Simulation summary

Crystal & Case & Theory & Remark & In 3d binding energy relative to the average for indium in the defect-free film [eV] \\
\hline
InGaZnO$_{4}$ (amorphous, low density, 4.75 g/cm³) & In atom (with a share of the trapped electrons; neighbours O at 2.15, 2.19 and 2.33 Å; nearest metal In at 2.87 Å; 2.96 Å from the defect) at an O vacancy holding one H (charge -1; as H on metal; the missing O was bonded to 2 In, 1 Ga and 1 Zn; nearest metals Ga at 1.7 Å, Zn at 2.6 Å, In at 2.6 Å, In at 3.0 Å and Zn at 3.4 Å) & r2SCAN ΔSCF & not checked against measurements; a learned potential made the glass; it may ionize in a larger cell; metals trap two of the electrons, and in HSE06 such forms are almost never as stable as charge +1; includes a lasting rearrangement of the glass; without the cell's charged background, about 0.2 eV higher per unit of positive charge & -0.75 \\